When Cu2Pb2PBi3 [C2] is calculated with PET-MAD-S 1.6 (machine-learned potential) (remark: without LO-TO splitting), the ω_max(Γ) is 373 cm⁻¹. We ran BEEF-vdW on Ca3ZnO [Pm-3m] (remark: without LO-TO splitting) and found that its ω_max(Γ) is 260 cm⁻¹. We ran PET-OMat-S (machine-learned potential) on PdAu6Ga [I4/mmm] (remark: without LO-TO splitting) and found that its ω_max(Γ) is 154 cm⁻¹. When LiAgSO4 [I-4] is calculated with MACE-MPA-0 (machine-learned potential) (remark: without LO-TO splitting), the ω_max(Γ) is 1010 cm⁻¹. When Zr4Ga2S [C2/m] is calculated with PET-OMat-S (machine-learned potential) (remark: without LO-TO splitting), the ω_max(Γ) is 381 cm⁻¹. When HSbSe2 [C2/m] is calculated with rev-vdW-DF2 (remark: without LO-TO splitting), the ω_max(Γ) is 2189 cm⁻¹. When Be2SnSiP4 [I-4] is calculated with PET-OMAD-S (machine-learned potential) (remark: without LO-TO splitting), the ω_max(Γ) is 617 cm⁻¹. When Mn2Pd5Cu [I4/mmm] is calculated with MACE-MPA-0 (machine-learned potential) (remark: without LO-TO splitting), the ω_max(Γ) is 224 cm⁻¹. When NiAlPb [F-43m] is calculated with MACE-MPA-0 (machine-learned potential) (remark: without LO-TO splitting), the ω_max(Γ) is 202 cm⁻¹. We ran MACE-MPA-0 (machine-learned potential) on Ca2Nb2O7 (calcium pyroniobate) [C2/m] (remark: without LO-TO splitting) and found that its ω_max(Γ) is 769 cm⁻¹. When Ni7Cu3 [C2/m] is calculated with MACE-MPA-0 (machine-learned potential) (remark: without LO-TO splitting), the ω_max(Γ) is 259 cm⁻¹. We ran PET-OMat-S (machine-learned potential) on Ga3AlN2P2 [Pm] (remark: without LO-TO splitting) and found that its ω_max(Γ) is 646 cm⁻¹. We ran PET-OMat-S (machine-learned potential) on La2RuFeSi4 [Amm2] (remark: without LO-TO splitting) and found that its ω_max(Γ) is 427 cm⁻¹. We ran PET-OMAD-S (machine-learned potential) on Ba2GaTe4 [P2_1/m] (remark: without LO-TO splitting) and found that its ω_max(Γ) is 217 cm⁻¹. We ran PBEsol on Hf2Cu2GaSiAs2 [P-4m2] (remark: without LO-TO splitting) and found that its ω_max(Γ) is 282 cm⁻¹. We ran SevenNet-0 (machine-learned potential) on YAl2Ga6 [P6/mmm] (remark: without LO-TO splitting) and found that its ω_max(Γ) is 194 cm⁻¹. When FePtNi14 [Amm2] is calculated with EAM (force field) (remark: without LO-TO splitting), the ω_max(Γ) is 312 cm⁻¹. When CsCuZnSe2 [Cmme] is calculated with MACE-MPA-0 (machine-learned potential) (remark: without LO-TO splitting), the ω_max(Γ) is 287 cm⁻¹. We ran SevenNet-0 (machine-learned potential) on Pt5Ni7 [Cm] (remark: without LO-TO splitting) and found that its ω_max(Γ) is 260 cm⁻¹. When Ni3P2 [P-4m2] is calculated with HSE06 (remark: without LO-TO splitting), the ω_max(Γ) is 419 cm⁻¹. When Sn2TaZrO6 [R3m] is calculated with PBEsol (remark: without LO-TO splitting), the ω_max(Γ) is 751 cm⁻¹. When Ca2TiSnO6 [Fm-3m] is calculated with PBEsol (remark: without LO-TO splitting), the ω_max(Γ) is 871 cm⁻¹. When HfAu2 [I4/mmm] is calculated with r²SCAN (remark: without LO-TO splitting), the ω_max(Γ) is 145 cm⁻¹. When tetragonal CHN (external pressure of 1.5 GPa) is calculated with r²SCAN+D3(BJ) (remark: without LO-TO splitting), the ω_max(Γ) is 3192 cm⁻¹.